Simulation summary

Formula; Symmetry; System; Functional; Remark; Result
rhombohedral Al₃BP₄; R3m; -; DFT-r2SCAN; without LO-TO splitting; highest optical phonon frequency at Γ 710 cm^-1
triclinic Ba₂O₆Pb₃Sn; P1; -; MACE-MPA-0 (machine-learned potential); -; bulk elastic modulus 29 GPa
Ca5VO6; C2/m; +2% uniaxial strain along [010]; DFT-PBEsol; not the ground state; "max. atomic spin moment ms 2.246 μ_B; energy relative to the unstrained structure 3.012 meV per atom; uniaxial stress (tension positive) 3.780 GPa"
trigonal C₄Si₂TaTi; P3m1; -; DFT-PBEsol; -; ΔEf -0.1 eV per atom
tetragonal Hg₂MgTe₄Zn; P4̄m2; -; WC; -; cell volume per atom 32 Å3/atom
monoclinic Mg₃O₅Zn₂; C2/m; -1.5% biaxial strain in the (010) plane; rigid-ion Morse (force field); -; cell volume per atom 9 Å3/atom
trigonal C₅NbVW₃; P3m1; -; DFT (LDA); -; DOS within ~0.2 eV of EF 0.506 states/eV per atom
Hg4Zn4Se5S3; P1; -; r²SCAN+D4; doubtful: it includes the strain energy of another functional's geometry; ΔEf -0.6 eV per atom